Simulation summary

r²SCAN-D4//ωB97X-D3(BJ) gives gaseous NbMe2⁻ (quintet, anion of: dimethylniobium) (remark: the singlet is spin-contaminated, so the true gap may differ much; a ground state's spin is unsure) an electronic energy of the singlet relative to the quintet of 0.45 eV.
ωB97M-V//ωB97X-D3(BJ) predicts that gaseous MoCpH2⁻ (quintet, anion of: (cyclopentadienyl)dihydridomolybdenum) (remark: the singlet is spin-contaminated, so the true gap may differ much) has an electronic energy of the singlet relative to the quintet of 0.34 eV.
PBE0-D3(BJ)//ωB97X-D3(BJ) gives gaseous Mo(C2H4)(CO) (name: carbonyl(ethylene)molybdenum) (remark: a ground state's spin is unsure) an electronic energy of the singlet relative to the quintet of 0.26 eV and an electronic energy of the triplet relative to the quintet of 0.22 eV.
r²SCAN-D4//ωB97X-D3(BJ) predicts that gaseous Ru(NH2)⁺ (quintet, cation of: amidoruthenium) (remark: the singlet is spin-contaminated, so the true gap may differ much) has an electronic energy of the singlet relative to the quintet of 0.54 eV.